First-principles data

Rb₂U₂TiS₆ (space group C2/m) | HSE06 hybrid DFT | computed smallest direct band-gap energy Eg,dir 0.62 eV
CrMnFe₂N (space group P4/mmm) | r2SCAN + spin-orbit coupling | orbital moment of Fe for a-axis magnetisation 0.059 Bohr magnetons
Na2PdC2 (space group P-3m1) | HSE06 + spin-orbit coupling | undoped Seebeck coefficient at 900 K in the density-of-states scattering model -847 uV/K
amorphous ScN₀.₁₄O₁.₂₉ in contact with monolayer MoS₂ | r2SCAN meta-GGA (remark: a learned potential made the glass; this method failed its lab check) | ρ (insulator) 3.642 g cm⁻³ | high-frequency dielectric constant of the insulator 4.440
TiAs₂O₇ (space group C2/c), Mo_As | r2SCAN with HSE06 band edges (remark: further charges may be stable) | transition level (0/2-) above Ev 3.80 eV | transition level (0/2-) below Ec 0.78 eV | triple acceptor level (2-/3-) below Ec 0.36 eV
CsIrP4O12 (space group P21) | r2SCAN meta-GGA | Ir quadrupolar coupling magnitude 79.5 MHz | highest nuclear quadrupole resonance frequency of iridium 39.9 MHz
SnTa₂O₆ (space group C2/c), Snᵢ, under the most favorable growth conditions for the defect | r2SCAN with HSE06 band edges (remark: further charges may be stable) | formation energy in the +2 charge state with the Fermi level at the valence band maximum -0.62 eV
SrPdAu (space group Imma) | r2SCAN meta-GGA | gold electric field gradient (Vzz) -29.8 ×10²¹ V/m² | EFG asymmetry (Au) 0.05 | Au quadrupolar coupling magnitude 394 MHz | highest nuclear quadrupole resonance frequency of gold 197 MHz
SrIrPdGe₂ (space group P4/nmm), 193Ir Mössbauer parameters | r2SCAN meta-GGA | quadrupolar splitting for Ir -0.53 mm/s | iridium electric field gradient (Vzz) -3.47 ×10²¹ V/m² | EFG asymmetry (Ir) 0.00
Ba₂AuIn₄Ga₃ (space group P4̄m2), 197Au Mössbauer parameters | r2SCAN meta-GGA | quadrupolar splitting for Au -1.15 mm/s | gold electric field gradient (Vzz) -10.8 ×10²¹ V/m² | EFG asymmetry (Au) 0.00
skutterudite IrP3 (space group Im-3), S on P's site | HSE06 hybrid DFT | acceptor level (0/1-) above Ev 0.16 eV | acceptor level (0/1-) below Ec 0.56 eV
SrLaAuTeSe₂ (space group Cmcm), 197Au Mössbauer parameters | r2SCAN+rVV10 | quadrupolar splitting for Au 0.83 mm/s | gold electric field gradient (Vzz) 7.44 ×10²¹ V/m² | EFG asymmetry (Au) 0.55
MnFe₂ (space group Immm) | r2SCAN + spin-orbit coupling | magneto-crystalline anisotropy energy density K_MCA 0.69 MJ/m³ | anisotropy energy E_ani 0.054 meV per magnetic atom
LaPdPtZn (space group R3m) | r2SCAN meta-GGA | platinum electric field gradient (Vzz) 19.3 ×10²¹ V/m² | EFG asymmetry (Pt) 0.00
ordered Sn₀.₂₅Ge₀.₅Si₀.₂₅ (space group I4̄2d), neutral Vac_Sn, Sn-rich growth conditions | r2SCAN meta-GGA (remark: ends as Si on Sn's site beside a vacancy of Si) | defect formation energy 2.9 eV
MnCo₃ (space group I4/mmm) | r2SCAN + spin-orbit coupling | magneto-crystalline anisotropy energy density K_MCA -0.32 MJ/m³ | anisotropy energy E_ani -0.023 meV per magnetic atom
CuGa₂Cl₈ (space group P2₁/c) | r2SCAN+rVV10 shifted to the HSE06 gap | direct absorption onset at α = 10 μm⁻¹ 4.83 eV
Na₃ScPu₂Se₆ (space group C2/m) | HSE06 hybrid DFT | computed electronic band gap 1.9 eV
P3221 SiO2(10-10) on Imma MgB7(011) | r2SCAN+rVV10 | work of separation per unit area 2.40 J m-2
Th₂S₃ (space group Pnma) | r2SCAN meta-GGA | Curie point 17 K | magnetic transition temperature (MFA) 21 K | asymptotic Curie temperature 20 K | magnon bandwidth 93 meV | magnon stiffness 424 meV Å² | micromagnetic exchange constant 0.41 pJ/m
Mn₅Pd₆Au (space group Immm) | r2SCAN meta-GGA | gold electric field gradient (Vzz) -8.28 ×10²¹ V/m² | EFG asymmetry (Au) 0.16 | Au quadrupolar coupling magnitude 110 MHz | highest nuclear quadrupole resonance frequency of gold 55.0 MHz
GeSb2Te4 (space group R3m), F on Te's site, site 3a at 0 0 0.44 | HSE06 hybrid DFT | transition level (1+/1-) above Ev 0.16 eV | transition level (1+/1-) below Ec 0.25 eV
La₂IrPt₃Ge₄ (space group P4̄m2) | r2SCAN meta-GGA | Ir quadrupolar coupling magnitude 257 MHz | highest nuclear quadrupole resonance frequency of iridium 128 MHz
V₇Fe₆ (space group R3̄m) | r2SCAN + spin-orbit coupling | orbital moment of Fe for c-axis magnetisation 0.042 Bohr magnetons | orbital moment of Fe for a-axis magnetisation 0.036 Bohr magnetons
Ba₂RhZn (space group P6₃/mmc) | r2SCAN+rVV10 | mean atomic volume 35 Å3/atom
Cs₆InS₄ (space group P6₃mc) | r2SCAN+rVV10 | mean atomic volume 39 Å3/atom
EuReH₉ (space group P6₃/mmc) | r2SCAN+U | asymptotic Curie temperature -5.9 K
tetragonal SrHfO3 (space group I4/mcm), N on O's site, site 4a at 0 0 0.25, in the growth that favours it most | r2SCAN with HSE06 band edges (remark: The perfect crystal gains by a distortion that a defect or a carrier set off in another calculation, so it is probably unstable at 0 K, and these numbers are for the undistorted form) | formation energy in the 0 charge state with the Fermi level at the valence band maximum 1.90 eV
PbBr₂ (001)/RbLaO₂ (101̄4) heterostructure | r2SCAN+rVV10 with HSE06 band edges (remark: this method missed its lab check) | conduction band step from RbLaO₂ to PbBr₂ -1.89 eV
ceria (CeO₂), Nb_Ce, under the most favorable growth conditions for the defect | r2SCAN with HSE06 band edges (remark: further charges may be stable) | formation energy in the +1 charge state with the Fermi level at the valence band maximum -1.85 eV
VMnAl (space group P4/nmm) | r2SCAN + spin-orbit coupling | orbital moment of Mn for c-axis magnetisation 0.014 Bohr magnetons | orbital moment of Mn for a-axis magnetisation 0.012 Bohr magnetons
FeNi₂PtN (space group P4/mmm) | r2SCAN + spin-orbit coupling | orbital moment of Fe for c-axis magnetisation 0.080 Bohr magnetons | m_orb(Fe) for M ∥ [110] 0.028 Bohr magnetons | m_orb(Ni) for M ∥ [110] 0.003 Bohr magnetons